formula, space group, case, functional, hole mass (harmonic mean over directions) [m_e], energy relative to the R-3 order with 73% unlike pairs [meV/atom]
lanthanum lead tantalum oxide (LaPb₂TaO₆), No. 146, "R3 configuration, 59% heteroatomic pairs", PBEsol, 1.513, 17.29